DFT results

Ta(NH)Br adsorbed on N-terminated ε-TaN(10-11)
functional: rev-vdW-DF2
shortest interfacial Ta–N bond, adsorbate Ta to surface N: 2.06 angstrom
nearest-neighbour distance from adsorbate Ta to surface Ta: 2.78 angstrom
shortest interfacial N–Ta bond, adsorbate N to surface Ta: 2.15 angstrom
Ta-Br bond length of the adsorbed species: 2.47 angstrom
Ta-N bond length of the adsorbed species: 2.02 angstrom
N-H bond length of the adsorbed species: 1.03 angstrom